We ran r2SCAN with spin-orbit coupling on Hf8N5 in P-4m2 and found that its average spin splitting at the Fermi level (r2SCAN) is 28 meV.